Simulation summary

1. Sr6Te2SeI6 [C2/m, #12]: PBEsol+D3(BJ) (remark: doubtful: it includes the strain energy of another functional's geometry) ΔH_mix relative to Sr2TeI2 (R-3m) and Sr2SeI2 (R-3m) 4.810 meV atom⁻¹